Simulation summary

monoclinic HfO2 in P21/c, In on Hf's site next to N on O's site, charge +1, spin 1/2, on the O site with 3 Hf at a mean 2.08 Å, about C1 symmetry, nucleus: In with 6 O at 2.09 to 2.31 Å, part of the defect, 3.1 Å from the atom with the most spin; r2SCAN on HSE06 geometries (remark: the isotropic part lacks core polarization); isotropic hyperfine coupling constant a_iso for ¹¹⁵In 3.92 MHz; axial hyperfine parameter b for indium-115 (with A∥ = a + 2b) 0.47 MHz
bixbyite In2O3 in Ia-3, As on O's site, charge +2, spin 1/2, about C1 symmetry, nucleus: In with 5 O at 2.08 to 2.22 Å and 1 As at 2.70 Å, 2.7 Å from the atom with the most spin; HSE06 (remark: this charge is never the stable one; the isotropic part lacks core polarization); isotropic hyperfine coupling constant a_iso for ¹¹⁵In 36.9 MHz; axial hyperfine parameter b for indium-115 (with A∥ = a + 2b) 14.9 MHz
zinc blende InP, P–P defect pair (P_In–P_In), charge +1, spin 1/2, about C1 symmetry, nucleus: In with 4 P at 2.54 to 2.67 Å, 2.55 Å from the atom with the most spin; PBEsol on HSE06 geometries (remark: this charge is never the stable one; the isotropic part lacks core polarization); isotropic hyperfine coupling constant a_iso for ¹¹⁵In 227 MHz; axial hyperfine parameter b for indium-115 (with A∥ = a + 2b) 9.39 MHz
diamond cubic Si in Fd-3m, #227, In–Cr defect pair (In_Si–Cr_i), charge +1, spin 2, about Cs symmetry, nucleus: In with 4 Si at 2.45 to 2.68 Å and 1 Cr at 2.61 Å, part of the defect, 2.61 Å from the atom with the most spin; DD-PBE0 on HSE06 geometries (remark: rough, as it's sensitive to the k-mesh; the isotropic part lacks core polarization); isotropic hyperfine coupling constant a_iso for ¹¹⁵In -10.6 MHz; axial hyperfine parameter b for indium-115 (with A∥ = a + 2b) -9.63 MHz